## VAsBr in Cmmm, #65
GGA-PBEsol results
N(E) within ~0.4 eV of E_F: 0.618 states/eV per atom

## FeNiSn2 in P6/mmm
r2SCAN meta-GGA results
N(E) within ~0.4 eV of E_F: 0.517 states/eV per atom
degree of spin polarisation around E_F: -3.67 %
maximum atom-resolved spin moment: 2.434 Bohr magnetons

## W₂TiVO₈ in Cm, #8
GGA-PBEsol results
remark: doubtful: it relaxed to a cell whose proportions differ from the given one's by over 8%
N(E) within ~0.4 eV of E_F: 0.257 states/eV per atom

## Ba₃FeN₃ in P6₃/m, #176, (0001) biaxial strain, ε = -4.5%
DFT-LDA results
N(E) within ~0.4 eV of E_F: 0.458 states/eV per atom
maximum atom-resolved spin moment: 1.212 Bohr magnetons

## Co₂NiSi₆ in Fmmm, #69
r2SCAN meta-GGA results
N(E) within ~0.4 eV of E_F: 0.247 states/eV per atom

## Ag₃CuIn₈ in C222, #21, uniaxial strain ε = -2.4% along [100]
r2SCAN meta-GGA results
N(E) within ~0.4 eV of E_F: 0.341 states/eV per atom
axial stress under uniaxial loading (tensile positive): -1.281 GPa

## ordered Al₀.₅In₀.₅BSb₂ in P-4m2, #115
r2SCAN meta-GGA results
N(E) within ~0.4 eV of E_F: 0.095 states/eV per atom

## PbSiGe₂ in Ima2, #46, C2 ordering
r2SCAN meta-GGA results
N(E) within ~0.4 eV of E_F: 0.111 states/eV per atom

## W4SeTe7 in Pm, +4.5% biaxial strain in the (001) plane, other dimensions held
r2SCAN+D3(BJ) results
N(E) within ~0.4 eV of E_F: 0.299 states/eV per atom
strain energy per atom: 56.01 meV atom⁻¹
mean in-plane stress (negative in compression): 7.048 GPa

## TaSbSe5 in Cmcm
r2SCAN meta-GGA results
N(E) within ~0.4 eV of E_F: 0.374 states/eV per atom

## Cu₆STe₅ in Pmm2, #25, (001) biaxial strain, ε = +0.5%
DFT-LDA results
N(E) within ~0.4 eV of E_F: 0.489 states/eV per atom

## Ru2Cl3Br3 in Pm, -0.5% biaxial strain in the (001) plane
GGA-PBE results
remark: doubtful
N(E) within ~0.4 eV of E_F: 0.592 states/eV per atom

## Nb2CrN3 in P-6m2
GGA-PBE results
N(E) within ~0.4 eV of E_F: 0.461 states/eV per atom
degree of spin polarisation around E_F: 20.33 %
maximum atom-resolved spin moment: 1.213 Bohr magnetons

## TiNb₂Mo₃N₆ in P3m1, #156, shear strain of +6.75% between the [11-20] and [1-100] directions
r2SCAN meta-GGA results
N(E) within ~0.4 eV of E_F: 0.415 states/eV per atom
strain energy per atom: 22.46 meV atom⁻¹
shearing stress: 10.84 GPa

## Hf₃V₂S₂Se₈ in P3m1, #156, uniaxial strain ε = +2.4% along [1-100]
PBE+D3(BJ) results
N(E) within ~0.4 eV of E_F: 0.403 states/eV per atom
degree of spin polarisation around E_F: 64.88 %
maximum atom-resolved spin moment: 1.281 Bohr magnetons
strain energy per atom: 3.676 meV atom⁻¹
axial stress under uniaxial loading (tensile positive): 2.289 GPa

## W₂MoReS₈ in Pmm2, #25, (010) biaxial strain, ε = -0.75%
GGA-PBE results
N(E) within ~0.4 eV of E_F: 0.226 states/eV per atom

## Mg4As2O9 in P-3, P-3 order with 25% unlike pairs
r2SCAN meta-GGA results
N(E) within ~0.4 eV of E_F: 0.468 states/eV per atom

## ordered LaRu₃Si₀.₅Ge₁.₅ in P-6m2, #187
r2SCAN meta-GGA results
N(E) within ~0.4 eV of E_F: 0.826 states/eV per atom

## Ag₅In₃Sn₄ in Pmm2, #25
revPBE+D3(BJ) results
N(E) within ~0.4 eV of E_F: 0.365 states/eV per atom

## CuNi₄GaSe₈ in F-43m, #216, (110) biaxial strain, ε = -0.75%
GGA-PBE results
N(E) within ~0.4 eV of E_F: 0.582 states/eV per atom

## TaSiCSn in Cm, #8, at a pressure of 0.5 GPa
revPBE results
N(E) within ~0.4 eV of E_F: 0.353 states/eV per atom

## IrMoO₅ in Pmma, #51, shear strain of +3.6% between the [001] and [010] directions
r2SCAN meta-GGA results
N(E) within ~0.4 eV of E_F: 0.344 states/eV per atom
strain energy per atom: 3.041 meV atom⁻¹
shearing stress: 2.416 GPa

## Hf5Se7Te3 in P3m1
vdW-DF-cx results
N(E) within ~0.4 eV of E_F: 0.176 states/eV per atom

## Zr₄Cr₂C₃N₃ in P4mm, #99, NM calculation
SCAN results
N(E) within ~0.4 eV of E_F: 0.687 states/eV per atom
E − E(FM start): 454.4 meV per Cr atom